clean ruthenium (0001) surface, reaction Hf(NMe2)4 → C8H23HfN4* + H* (by C-H scission; Hf(NMe2)4 = tetrakis(dimethylamido)hafnium) at a full inhibitor layer of benzenethiol (bound by PhSH → C6H5S* + ½ H2; 1.9 per nm²), less one molecule per cell,, 1.57 nm² of surface per supercell; r2SCAN+rVV10; qB(reacting Ru, TS) from Bader charge analysis 0.07 e; qB(reacting C, TS) from Bader charge analysis 0.22 e; qB(reacting H, TS) from Bader charge analysis -0.03 e
W(110)-(2×1)-O (0.5 ML, threefold hollow sites), reaction RuO4 → RuO3* + O*, 1.13 nm² of surface per supercell; r2SCAN+rVV10 (remark: other bonds change too); qB(reacting Ru, TS) from Bader charge analysis 1.38 e; qB(reacting O, TS) from Bader charge analysis -1.13 e
amorphous HfO2 with an OH density of 6.7 nm⁻², functionalized through Ru(chd)(CO)3 → Ru(chd)(CO)2* + CO, chd = cyclohexadiene, reaction Ru(chd)(CO)2* + H2 → Ru(chd)(CO)2(H2) (which leaves the surface), A = 1.19 nm², P = 10 Pa; transition-state theory on rev-vdW-DF2//r2SCAN+rVV10 (remark: not checked against measurements; one patch of a glass that a learned potential made); lg(r_net / s⁻¹) per site, competing pathways excluded, T = 150 °C -1.6; lg(r_net / s⁻¹) per site, competing pathways excluded, T = 250 °C -0.5; lg(r_net / s⁻¹) per site, competing pathways excluded, T = 350 °C 0.2; lg(r_net / s⁻¹) per site, competing pathways excluded, T = 450 °C 0.8
amorphous Si3N4 surface with 4.3 NH2 nm⁻² and 4.3 NH nm⁻², tetrakis(dimethylamido)hafnium adsorbed on a full inhibitor layer of phenol (bound by phenol → C6H5O* + H*; 1.7 per nm²), 1.16 nm² of surface per supercell; rev-vdW-DF2//r2SCAN+rVV10 (remark: not checked against measurements; one patch of a glass that a learned potential made; the slab has a lower form); adsorption energy for molecular (undissociated) adsorption, negative if favourable -0.99 eV
clean copper (111) surface, reaction Ru(tmm)(CO)3 → Ru(tmm)(CO)2* + CO* (Ru(tmm)(CO)3 = tricarbonyl(trimethylenemethane)ruthenium) at a full inhibitor layer of 1,2,4-triazole (bound by triazole → C2H2N3* + ½ H2; 5.4 per nm²), less one molecule per cell,, 1.48 nm² of surface per supercell; rev-vdW-DF2//r2SCAN+rVV10 (remark: not checked against measurements; a spectator ligand has slipped on or left its metal; the inhibitors move aside, over an unknown barrier); ΔE_rxn (separated reactants → adsorbed products) 1.05 eV
TiN(111) covered by a complete O layer continuing the N sublattice, with H on one third of the O atoms, reaction O-H* + HfCl4 → O-HfCl3* + HCl at a full inhibitor layer of 3-hexyne (bound by hexyne + H* → C6H11*; 3.1 per nm²), less one molecule per cell,, 1.62 nm² of surface per supercell; r2SCAN+rVV10 (remark: not checked against measurements; the top may be a constrained point on the way into the layer); TS energy relative to separated reactants -0.11 eV; surface reaction barrier starting from the adsorbed state 0.46 eV; ΔETS = ETS(with inhibitor) − ETS(without inhibitor), best site on each surface 0.98 eV
a-SiO2 (4.1 OH/nm²), reaction C7H5O2* + H* → PhCOOH at a full inhibitor layer of benzoic acid (bound by PhCOOH + OH* → C7H5O2* + H2O; 3.4 per nm²), 1.45 nm² of surface per supercell; rev-vdW-DF2//r2SCAN+rVV10 (remark: r2SCAN+rVV10 missed its lab check on layers' densities and losses; an unconfirmed saddle; one patch of a glass that a learned potential made; the slab has a lower form); activation barrier 0.75 eV; maximum barrier from a local minimum on the reaction path 0.81 eV
bare Mo(110), reaction MoF6 → MoF5* + F* at a full inhibitor layer of acetylacetone (enol) (bound by Hacac → C5H7O2* + ½ H2; 3.3 per nm²), 1.54 nm² cell; rev-vdW-DF2//r2SCAN+rVV10 (remark: not checked against measurements); TS energy relative to separated reactants 0.53 eV; ΔETS = ETS(with inhibitor) − ETS(without inhibitor), best site on each surface 3.08 eV
wurtzite CoO(0001) with 5.7 bridging OH per nm² (a model of cobalt's native oxide), carrying the product of O-H* + Mo(NtBu)2(NMe2)2 → O-Mo(NtBu)2(NMe2)* + HNMe2, reaction Mo(NtBu)2(NMe2)* + H2 → MoH(NtBu)2* + HNMe2, 1.40 nm² cell; rev-vdW-DF2//r2SCAN+rVV10 (remark: not checked against measurements; the reference surface relaxed to a lower form; this method nearly closes the oxide's gap); surface reaction barrier starting from the adsorbed state 1.27 eV; TS energy relative to separated reactants 1.21 eV; ΔE_rxn (separated reactants → adsorbed products) -0.16 eV; net reaction energy with reactants and products at infinite separation 0.97 eV; gaseous product desorption energy 1.12 eV
4H-SiC(0001), with one H on each top Si atom, reaction Ru(PhEt)(Et-chd) → Ru(PhEt)* + Et-chd (Ru(PhEt)(Et-chd) = (1-ethyl-1,4-cyclohexadiene)(ethylbenzene)ruthenium), 0.98 nm² cell, gas at 10 Pa; transition-state theory on HSE06-D3(BJ)//r2SCAN+rVV10 (remark: r2SCAN+rVV10 missed its lab check on sticking probabilities; a lower path may exist; a structure isn't fully relaxed; crowded by its periodic images; on the hexagonally stacked one of this polytype's two terraces; the saddle may be that of another motion); Arrhenius activation energy Ea with the adsorbed state as initial state, T = 250 °C 1.72 eV; log10 of the rate constant from the adsorbed state in s⁻¹ at 250 °C -2.7; decadic logarithm of the reverse reaction rate constant, k in s⁻¹, at 250 °C 2.3; log10 γ (γ = reaction probability per collision) at 250 °C -12.5
a-Al2O3 (7.2 OH/nm²), reaction [C6H5O3P]H* + MoCl5 → [C6H5O3P]MoCl4* + HCl at a full inhibitor layer of phenylphosphonic acid (bound by PhPO3H2 + OH* → PC6H6O3* + H2O; 3.6 per nm²), A = 1.11 nm², P = 10 Pa; transition-state theory on optB88-vdW//r2SCAN+rVV10 (remark: not checked against measurements; a chelated product may be lower; one patch of a glass that a learned potential made; the slab has a lower form; with estimated vibrations); lg(r_net / s⁻¹) per site, competing pathways excluded, T = 250 °C -13.1; lg(r_net / s⁻¹) per site, competing pathways excluded, T = 400 °C -10.7; lg(r_net / s⁻¹) per site, competing pathways excluded, T = 550 °C -9.2
amorphous TiO2 with 4.1 OH per nm² after RuCpEt(CO)2 chemisorption by O-H* + RuCpEt(CO)2 → O-Ru(C5H5)(CO)2* + C2H6, reaction Ru(C5H5)(CO)2* + H2 → RuH(C5H5)(CO)2* + H* (with that H on an atom that held the fragment), 1.46 nm² of surface per supercell; ωB97M-V//r2SCAN+rVV10 (remark: not checked against measurements; a product has no bond to the surface, and might desorb; one patch of a glass that a learned potential made; other bonds change too); ΔE_rxn (separated reactants → adsorbed products) -0.68 eV
hydroxylated rutile SnO2(110), with 4.7 terminal OH and 4.7 bridging OH per nm², reaction O-H* + Ru(tmm)(CO)3 → O-Ru(CO)3(tmm·H)* (Ru(tmm)(CO)3 = tricarbonyl(trimethylenemethane)ruthenium) at a full inhibitor layer of (dimethylamino)trimethylsilane (bound by SiMe3(NMe2) + H* → SiC3H9* + C2H7N; 2.3 per nm²), 1.29 nm² cell; rev-vdW-DF2//r2SCAN+rVV10 (remark: not checked against measurements; from a constrained structure, not a true saddle; other bonds change too; sensitive to the slab's thickness); TS energy relative to separated reactants 3.38 eV; surface reaction barrier starting from the adsorbed state 3.72 eV; ΔETS = ETS(with inhibitor) − ETS(without inhibitor), best site on each surface 2.65 eV
amorphous MoO3 with 4.1 OH/nm² (model of the native oxide on Mo), reaction RuCp2 → C10H9Ru* + H* (by C-H scission, and then H2O leaves to the gas, taking the surface's OH with it; RuCp2 = bis(cyclopentadienyl)ruthenium), A = 1.46 nm², P = 10 Pa; transition-state theory on r2SCAN+rVV10 (remark: not checked against measurements; a structure isn't fully relaxed; one patch of a glass that a learned potential made; the path was followed in a higher electronic state; with estimated vibrations); Ea for desorption of the gaseous product (Arrhenius, 250 °C) 1.77 eV; log10 of the prefactor of desorption of the gaseous product in s⁻¹ at 250 °C 17.2; log10[k_des(product) (s⁻¹)] at 250 °C 0.1